CaSn2Sb (P4/mmm), -3% biaxial strain in the (001) plane by PET-OMat-S (machine-learned potential) => softest optical mode frequency at q = 0 (negative if unstable) 42.94 cm-1
CaCl4Na2 (Cmmm) by GGA-PBEsol => softest optical mode frequency at q = 0 (negative if unstable) 61.48 cm-1, average electronic part of the relative permittivity 2.544, directionally averaged long-wavelength refractive index 1.595
Ta4CuAu2 (Cmmm), on the lattice of Ta4CuNi2 by HSE => softest optical mode frequency at q = 0 (negative if unstable) 83.86 cm-1
BiKO6Sc2 (R3), 8 GPa by r²SCAN => softest optical mode frequency at q = 0 (negative if unstable) 139.4 cm-1, average electronic part of the relative permittivity 4.590, directionally averaged long-wavelength refractive index 2.142
AsRhSe (P2_13), 10 GPa by HSE12s => softest optical mode frequency at q = 0 (negative if unstable) 137.0 cm-1
Al3PtTiW (Amm2), uniaxial strain ε = -1% along [010] by GGA-PBEsol => softest optical mode frequency at q = 0 (negative if unstable) 111.8 cm-1
T′-La2CuO4 (I4/mmm), -2.25% biaxial strain in the (100) plane by HSE => softest optical mode frequency at q = 0 (negative if unstable) 127.4 cm-1
AlS (aluminum monosulfide) (P6_3/mmc), 6 GPa by HSE06+D3 => softest optical mode frequency at q = 0 (negative if unstable) 49.51 cm-1
Ta2Si (P-3m1), -3% biaxial strain in the (10-10) plane by GGA-PBEsol => softest optical mode frequency at q = 0 (negative if unstable) 123.2 cm-1
As3GaIn3Sb (Pm), uniaxial strain ε = +1.5% along [001] by PET-OMat-S (machine-learned potential) => softest optical mode frequency at q = 0 (negative if unstable) 33.04 cm-1
chalcopyrite silver gallium sulfide (I-42d), uniaxial strain ε = +1.2% along [110] by HSE => softest optical mode frequency at q = 0 (negative if unstable) 39.80 cm-1
CuC2NH2Br (P-1), -2.4% equibiaxial strain in (010) by rVV10 => softest optical mode frequency at q = 0 (negative if unstable) 37.93 cm-1
LiAg2SbS4 (I-4), +1% uniaxial strain along [110], other dimensions held by PET-OMat-S (machine-learned potential) => softest optical mode frequency at q = 0 (negative if unstable) 31.42 cm-1
HfV3N4 (I4/mmm) by MACE-MPA-0 (machine-learned potential) => softest optical mode frequency at q = 0 (negative if unstable) -71.93 cm-1
CN2Nb2Ti2 (Imm2) by PET-MAD-S 1.6 (machine-learned potential) => softest optical mode frequency at q = 0 (negative if unstable) 167.7 cm-1
In2SSe (P3m1) by r2SCAN+D3(BJ) => softest optical mode frequency at q = 0 (negative if unstable) 19.39 cm-1